ordered K2NaAs0.5P0.5 (P-6m2, no. 187); SevenNet-l3i5 (machine-learned potential); bulk modulus B: 18 GPa
Sr3AsBr3 (Pm-3m); HISS; bulk modulus B: 32 GPa